Simulation summary

Compound	Symmetry	Method	Result
orthorhombic RbCd<sub>2</sub>Cl<sub>5</sub>	#63	r²SCAN+rVV10	volume 26.1 Å3/atom
PtAl15W8O48	C2	hybrid DFT (HSE06)	crystal density 7.00 g/cc; E<sub>compound</sub> − E<sub>competing</sub> phases 91 meV per atom
tetragonal Sc<sub>2</sub>OsSn (001)	#123	DFT (r2SCAN)	r²SCAN ΔE<sub>ads</sub>(H) -0.497 eV; adsorption energy of CO calculated with the r²SCAN functional -2.68 eV; r2SCAN adsorption energy of H relative to that of CO 2.18 eV
tetragonal TiCo<sub>2</sub>Al<sub>5</sub> (101)	#139	DFT (r2SCAN)	surface energy per unit area 2.14 J/m2